Simulation summary

Formula; Case; Method; Remark; Result
non-crystalline Si3N4 with surface concentrations [NH2] = 4.3 nm⁻² and [NH] = 4.3 nm⁻²; etch step (*N)3Si(OH) + H2O(g) → (*N)2Si(OH)2 + *NH (H2O breaking the Si-N back bond, with a neighbouring group of the surface as the proton's relay), 1.16 nm² slab cell, reaction at the Si with starting bonds of 1.65 Å to O and 1.73, 1.78 and 1.79 Å to N, of which the 1.73 Å one is cleaved; r²SCAN+rVV10; "not checked against measurements; its edge-sharing tetrahedra may be unusually reactive; one patch of a glass that a learned potential made; one site of one small amorphous model; the surface is metastable, as it has a lower form"; E(product) − E(separated reactants) -0.33 eV
SiO2(101) (α-cristobalite, 4.9 single silanols/nm²); "reaction Mg-O-H* + ZnEt2 → Mg-O-ZnEt* + C2H6 (next cycle's ligand exchange; following O-H* + MgCp2 → O-Mg(C5H5)* + CpH and then O-Mg(C5H5)* + H2O → O-Mg(OH)* + CpH; the grafted Mg is bonded to two O and one OH of the surface), slab area 1.63 nm² per cell"; HSE06-D3(BJ)//r²SCAN+rVV10; "not checked against measurements; other bonds change too; the starting surface has a lower form"; "E(separated products) − E(separated reactants) -2.30 eV; ΔE (separated reactants → adsorbed products, before desorption) -2.45 eV; ΔE_des (gaseous product) 0.15 eV"
the reaction NH2* → NH* + H* on Al/Cu-terminated η2-CuAl(001) (axes b < c < a); -; RPBE//rev-vdW-DF2; not checked against measurements; ΔEr (each adsorbed species calculated separately) 0.77 eV
reaction H2* → 2 H* on Ni-terminated δ-Ni2Si(100) (axes b < a < c) precovered with 2.9 PF3 per nm²; cell cross-section 1.05 nm^2; optB88-vdW//rev-vdW-DF2; not checked against measurements; ΔEr (each adsorbed species calculated separately) 0.00 eV
otherwise H-covered diamond(111); reaction F* + H* → HF(g) (recombinative desorption) at two neighbouring top atoms (C-F and C-H), 0.88 nm² cell; rev-vdW-DF2//r²SCAN+rVV10; "not checked against measurements; a structure isn't fully relaxed"; ΔE_rxn (to separated products) 3.64 eV
cleavage of Si2H6* into SiH3SiH2* + H* on a CoSi2(111) slab terminated by Si and pre-covered by 0.7 iPr-dad per nm²; 1.49 nm² cell, iPr-dad: 1,4-diisopropyl-1,4-diazabutadiene; optB88-vdW//rev-vdW-DF2; not checked against measurements; ΔEr (each adsorbed species calculated separately) -0.86 eV
bond-breaking step H2O* → OH* + H* on fluorine-precovered molybdenum (321), 10.8 F nm⁻²; cell cross-section 1.11 nm^2; optB88-vdW//rev-vdW-DF2; not checked against measurements; ΔEr (each adsorbed species calculated separately) -0.76 eV
the reaction SiBrCl3* → SiBrCl2* + Cl* on Si/Ti-terminated C54-TiSi2(131) (axes a < b < c); -; r²SCAN+rVV10//rev-vdW-DF2; not checked against measurements; ΔEr (each adsorbed species calculated separately) -2.52 eV
reaction RhCp(CO)2* + H* → Rh(CO)2* + CpH* on Rh(100); -; RPBE//rev-vdW-DF2; "this method puts whole depositions too far uphill; an adsorbate's ring lies on the surface, and has nearly left its metal"; ΔEr (each adsorbed species calculated separately) -0.45 eV
Si(100)-(2×1), with one Cl on each dimer atom; "etch step (*Si)2SiCl2 + Br(g) → (*Si)SiBrCl2 + *Si• (Br• breaking the Si-Si back bond; once the site has reacted with 1 Cl2), 1.18 nm² cell"; HSE06-D3(BJ)//r²SCAN+rVV10 with a CCSD(T) cluster correction; "not checked against measurements; includes the strain of a crowded layer; the path was followed in a higher electronic state; without the halogen atom's spin-orbit coupling"; E(product) − E(separated reactants) -1.79 eV
N(CH3)2* → CH3NCH2* + H* on the Si-terminated Mo5Si3(110) surface; -; RPBE//rev-vdW-DF2; not checked against measurements; ΔEr (each adsorbed species calculated separately) -0.11 eV
CH3OH(ads) → CH3O(ads) + H(ads) on chd-precovered (1.9 nm⁻²) Ru(0001); 1.59 nm² cell, chd: 1,3-cyclohexadiene; optB88-vdW//rev-vdW-DF2; not checked against measurements; ΔEr (each adsorbed species calculated separately) -0.49 eV
HCl dissociation (HCl* → Cl* + H*) on Al/Ir-terminated IrAl(110) carrying 7.8 preadsorbed Cl per square nanometre; cell cross-section 1.02 nm^2; r²SCAN+rVV10//rev-vdW-DF2; "not checked against measurements; the layer rearranges into a higher form than its reference, and a lower one may exist"; ΔEr (each adsorbed species calculated separately) -0.25 eV
CH3C(O)CHC(CH2)O* → CH3CCHC(CH2)O* + O* on the Al-terminated Ni2Al3(10-11) surface; -; r²SCAN+rVV10//rev-vdW-DF2; not checked against measurements; ΔEr (each adsorbed species calculated separately) -0.82 eV
RuCl* → Ru* + Cl* step on the mixed Al–Ru-terminated RuAl(110) slab; -; optB88-vdW//rev-vdW-DF2; this method puts whole depositions too far uphill; ΔEr (each adsorbed species calculated separately) 0.29 eV
HfH(NH2)(ads) → Hf(NH2)(ads) + H(ads) on HfN(100) with mixed Hf/N termination; -; RPBE//rev-vdW-DF2; this method puts whole depositions too far uphill; ΔEr (each adsorbed species calculated separately) 0.88 eV